Simulation summary

r2SCAN+U predicts that NiSeO₂ in Pm has a partial DOS of Ni 3d states at E_F per eV and Ni atom of 0.050, a partial DOS of Se 4p states at E_F per eV and Se atom of 0.19 and a partial DOS of O 2p states at E_F per eV and O atom of 0.068.

DFT (r2SCAN) gives La₂NiGe₃ in Pmm2 a partial DOS of La 5d states at E_F per eV and La atom of 0.60, a partial DOS of La 4f states at E_F per eV and La atom of 0.054, a partial DOS of Ni 3d states at E_F per eV and Ni atom of 0.32, a partial DOS of Ge 4s states at E_F per eV and Ge atom of 0.018 and a partial DOS of Ge 4p states at E_F per eV and Ge atom of 0.13.